DFT results

formula; space group; case; functional; remark; result; expt.
Cs3Bi; Fm-3m; at 2 GPa; DFT-PBEsol; -; "lattice parameter along the a axis 8.781 angstrom; D_calc 5.961 g/cm³; average nearest-neighbor distance 3.802 angstrom; average Bi-site bond length (8 nearest neighbors) 3.802 angstrom"; Cs3Bi (phase not stated) at ambient pressure: density = 5 g/cm³ (X-ray density)
MgHgZnTe3; Pm; -; AM05; doubtful: it includes the strain energy of another functional's geometry; energy measured from that of the P3m1 ordering with an unlike-pair fraction of 33% 1.362 meV/atom; -
Y2ScNb; #25; -; DFT-PBEsol; -; ΔEf 0.2 eV atom⁻¹; -
ScZr2C3; #139; -; BLYP; -; V/N 13 Å^3/atom; -
TaSi3C4; P3m1; -1.6% uniaxial strain along [0001]; DFT-PBE; -; "lattice parameter along the a axis 3.174 angstrom; c-axis lattice parameter 10.45 angstrom; D_calc 5.707 g/cm³; average nearest-neighbor distance 1.920 angstrom; shortest center-to-vertex distance in the Ta coordination polyhedron 2.037 angstrom; maximum first-shell bond length around tantalum 2.152 angstrom"; -
HfW2MoN4; #164; +3% isotropic strain within the (10-10) plane; DFT-r2SCAN; -; "mean density of states in a window of roughly ±0.2 eV centred on EF 0.354 states/eV per atom; energy difference ΔE with respect to the unstrained lattice 39.91 meV/atom; avg. in-plane stress (+ = tension) 19.79 GPa"; -
CdZnSn2O6; #146; +0.5% isotropic strain within the (0001) plane; DFT-PBE; -; computed smallest valence-to-conduction band gap at the same k-point 1.132 eV; -
MnFe2CoNi8; #25; -2.4% uniaxial strain parallel to [010]; MEAM (force field); -; "energy difference ΔE with respect to the unstrained lattice 3.512 meV/atom; axial stress under uniaxial loading (tensile positive) -4.118 GPa"; -
Cd2Sn2S3Te; #47; -; BLYP; doubtful: it includes the strain energy of another functional's geometry; ΔEf -0.4 eV atom⁻¹; -
ordered AlAs0.75Sb0.25; #160; +2.4% isotropic strain within the (10-10) plane; GFN1-xTB (tight binding); -; "energy difference ΔE with respect to the unstrained lattice 8.017 meV/atom; avg. in-plane stress (+ = tension) 2.346 GPa"; -
SnMgO2; P4mm; at 6 GPa; PBEsol+D3; doubtful: it relaxed to a cell whose proportions differ from the given one's by over 8%; V/N 14 Å^3/atom; -
ordered Sn0.125Si0.875; #156; -; DFT-PBEsol; -; V/N 22 Å^3/atom; -
FeCo2Si6; #164; -; DFT-r2SCAN; -; V/N 13 Å^3/atom; -
GaB3Sb4; #38; -; PET-OMat-S (machine-learned potential); -; compression modulus 75 GPa; -
ordered In0.5Ga0.5Se; #31; -; GW (G0W0 from PBE); -; computed smallest valence-to-conduction band gap at the same k-point 1.759 eV; -
MgVO2S; #123; -; MACE-MPA-0 (machine-learned potential); without LO-TO splitting; ω_max(Γ) 528 1/cm; -